Compound, System, Functional, Remark, Result
the reaction Ru(EtCp)* + O* → Ru(cyclo[C(CH2CH3)CCHCHCH])* + OH* on Ru(10-15), -, rev-vdW-DF2, "the barrier may be far too high, as the path may not begin at the reactant's lowest pose", C-H distance in the transition state (breaking bond) 1.44 Å; H-O distance in the transition state (forming bond) 1.19 Å; magnitude of the transition state's imaginary frequency (rigid slab) 1330 cm-1; net Bader charge on the adsorbate in the transition state -0.74 e; zero-point correction to the forward barrier -0.13 eV
decomposition of surface-bound CCHCHCHCHC to surface-bound CCHCHCHCC and H on Ir(111) with 5.8 coadsorbed O atoms per nm², slab cell with a surface area of 1.03 nm², rev-vdW-DF2, "the barrier may be too high, as the path starts above the reactants' lowest state", C-H distance in the transition state (breaking bond) 1.56 Å; magnitude of the transition state's imaginary frequency (rigid slab) 648 cm-1; net Bader charge on the adsorbate in the transition state -0.44 e; zero-point correction to the forward barrier -0.16 eV
reaction Rh(acac)(cod)* + O* → Rh(CH3C(O)CHC(CH2)O)(cod)* + OH* on Rh(211), "acac: acetylacetonate, cod: 1,5-cyclooctadiene", rev-vdW-DF2, -, C-H distance in the transition state (breaking bond) 1.41 Å; H-O distance in the transition state (forming bond) 1.26 Å; magnitude of the transition state's imaginary frequency (rigid slab) 1578 cm-1; net Bader charge on the adsorbate in the transition state -0.87 e; zero-point correction to the forward barrier -0.14 eV
dissociation of adsorbed HCHO into HCO* and H* on Si-terminated t-MoSi₂(112) (tetragonal), -, rev-vdW-DF2, -, C-H distance in the transition state (breaking bond) 1.75 Å; magnitude of the transition state's imaginary frequency (rigid slab) 719 cm-1; net Bader charge on the adsorbate in the transition state -1.73 e; zero-point correction to the forward barrier -0.18 eV
CH₃CC* → CH₂CC* + H* on Mo(111), -, rev-vdW-DF2, -, C-H distance in the transition state (breaking bond) 1.51 Å; magnitude of the transition state's imaginary frequency (rigid slab) 1055 cm-1; net Bader charge on the adsorbate in the transition state -1.71 e; zero-point correction to the forward barrier -0.13 eV
CH* + O* → OH* + C* on the Cu(111) surface, -, rev-vdW-DF2, -, C-H distance in the transition state (breaking bond) 1.40 Å; H-O distance in the transition state (forming bond) 1.26 Å; magnitude of the transition state's imaginary frequency (rigid slab) 1607 cm-1; net Bader charge on the adsorbate in the transition state -1.26 e; zero-point correction to the forward barrier -0.13 eV